1. rhombohedral Ba2AuO2Br (R-3m, #166), (11-20) surface, 4.3 Å slab: SevenNet-l3i5 (machine-learned potential) surface energy 0.35 J/m2
2. rhombohedral CdZn3S2Se2 (R3m, #160): vdW-DF-C09 calculated widest gap near the Fermi level 1.366 eV, calculated gap between filled and empty levels 1.366 eV